{"compound": "a regular Si-N bond near the interface of Si3N4 on the polar faces of GaN", "system": "1.1 Å into the amorphous Si3N4 from interface 2, the N face, (000-1), of GaN against Si3N4, total charge 0, reaction: Si-N + H2O → Si-OH + H-N", "method": "r²SCAN + transition-state theory with a kT/h prefactor", "remark": "one path at one site in one model; the bonds that change differ from those named; an end point may not be fully relaxed; may include a change elsewhere in the stack; more than one step, with one saddle converged; not checked against measurements", "log10(kf/s⁻¹) with zero-point energy correction at 125 °C": -7.9, "log10(kf/s⁻¹) with zero-point energy correction at 400 °C": 0.8}
{"compound": "Ta(CH3CH(CH2)CH3)I4(ad) → TaI4(ad) + CH3CH(CH2)CH3(ad) on Al3Ta(110) (Al-terminated)", "method": "r²SCAN+rVV10//rev-vdW-DF2", "remark": "the same calculation in rev-vdW-DF2 missed its lab check", "activation energy from the adsorbed reactant [eV]": 0.17}
{"compound": "a-InGaZnO (In:Ga:Zn = 1:4:1)", "system": "O atom (neighbours Ga at 1.83 Å (which has 4 O), Zn at 2.04 Å (4 O), In at 2.20 Å (6 O); 3.07 Å from the defect) at an O vacancy (charge +1; the missing O was bonded to 1 Ga and 2 Zn; nearest metals Ga at 1.8 Å, Zn at 2.0 Å, Zn at 2.3 Å, Ga at 3.2 Å and Ga at 3.5 Å)", "method": "HSE06 on r²SCAN geometries", "remark": "a learned potential made the glass; this form is never the stable one in HSE06", "integrated s spin density within the atom's PAW sphere [electrons]": 0.003, "p-electron spin moment of the atom within its PAW sphere [electrons]": 0.028}
{"compound": "amorphous Si2N2O", "system": "reaction Si-N + HF → Si-F + H-N of one molecule with one Si-N bond, at one 1.63 Å bond picked for a low transition state, with the attacked Si bonded to 3 N and 1 O, and the leaving N to 2 Si at an angle of 126° to the bond", "method": "r²SCAN+rVV10", "remark": "a learned potential made the glass; the molecule splits at another bond first; the attacked bond doesn't fully break", "zero-point contribution to the energy of reaction (referenced to the isolated molecule and pristine glass) [eV]": 0.12}
{"compound": "OH⁻-mediated In–As bond scission in the InAs model cluster In(OH)2(H2O)-AsH2 in water", "system": "3 more waters included explicitly, 1 mol dm⁻³ etchant, proceeds by hydrolysis", "method": "ωB97M-V/SMD//B3LYP-D4", "remark": "this method missed its lab check; the metal has fewer neighbors than in many solids, so may react far more easily than its film; the metal may hold too few waters; ωB97M-V's barriers on metals are below measured ones", "contribution of the gas-phase electronic energy to Δ‡G at T = 25 °C [kJ mol⁻¹]": 102.3, "contribution of implicit solvation to the free energy of activation at 25 °C [kJ mol⁻¹]": 20.2, "zero-point vibrational energy (ZPVE) contribution to the Gibbs energy of activation at 25 °C [kJ mol⁻¹]": -14.4, "thermal enthalpy contribution to the Gibbs free energy of activation at 25 °C [kJ mol⁻¹]": -1.5, "entropy term (-TΔS) of the free energy barrier at 25 °C [kJ mol⁻¹]": 3.9}
{"compound": "clean Si(001)-(2×1) surface", "system": "band of the Si-H stretch of SiH bonded to three Si (one mode per cell) at the reacting site after the step SiHCl3(g) → SiCl3* + H* (at the two atoms of one dimer (bare Si and bare Si)), 2.4 nm² per periodic cell", "method": "PBEsol", "remark": "the product may have lower forms", "harm. freq. [cm⁻¹]": 2097}
{"compound": "Mo(321) with adsorbed CH3C(CH2)N", "method": "r²SCAN+rVV10//rev-vdW-DF2", "remark": "the same calculation in rev-vdW-DF2 missed its lab check", "formation energy referenced to gas-phase CH4, NH3 and H2 [eV]": 1.03}
{"compound": "reaction HI* + O* → OH* + I* on Si-terminated TaSi2(10-12)", "method": "harmonic transition-state theory on RPBE//rev-vdW-DF2", "remark": "the surface itself rearranges", "common logarithm of the rate constant of the forward reaction in s⁻¹ per site, at 200 °C and unit coverages": 10.7, "common logarithm of the rate constant of the forward reaction in s⁻¹ per site, at 300 °C and unit coverages": 11.0, "common logarithm of the rate constant of the forward reaction in s⁻¹ per site, at 400 °C and unit coverages": 11.2, "log10 of the site-normalized backward rate constant in s⁻¹ at unit coverages, 300 °C": 6.9}
{"compound": "Ru cluster with 4 atoms on a free-standing MoS2 single layer containing V_S at one in 16 top S sites", "system": "most stable structure located, not reacted with the substrate", "method": "HSE06+D3(BJ)//r²SCAN+rVV10", "remark": "the same calculation in r2SCAN+rVV10 missed its lab check; rests on an intact structure that is metastable against reacting with the surface", "cluster binding energy per atom with respect to atoms in vacuum (> 0 if bound) [eV]": 3.90}
{"compound": "Rh(211) with adsorbed BHCl2", "method": "detailed balance with unit sticking on r²SCAN+rVV10//rev-vdW-DF2", "remark": "the same calculation in rev-vdW-DF2 missed its lab check on binding energies; some starts fell apart, so it may be short-lived; the slab's lower magnetic state isn't used", "log10 k_des(200 °C) in s⁻¹": -8.7, "log10 k_des(300 °C) in s⁻¹": -4.2, "log10 k_des(400 °C) in s⁻¹": -1.2}
{"compound": "isolated Cr⁰–Hf⁰ atom pair", "system": "screened-to-unscreened ratio of the internuclear potential, for the lowest state found", "method": "scalar-relativistic r²SCAN", "remark": "not checked against measurements; lacks spin-orbit coupling, which matters here", "Coulomb screening factor for atoms 1.6 Å apart": 0.000216, "Coulomb screening factor for atoms 1.8 Å apart": 5.27e-06, "Coulomb screening factor for atoms 2 Å apart": -6.01e-05}
{"compound": "Sr-Si co-doped wurtzite AlN with 4.17% Sr and 4.17% Si on the cation sites", "system": "relaxed lattice parameters and positions (zero stress), one Al44Sr2Si2N48 SQS, no configurational averaging", "method": "LDA", "remark": "the same calculation in r2SCAN+rVV10 missed its lab check", "optical dielectric constant normal to the c-axis": 4.61, "ε∞,∥": 4.79}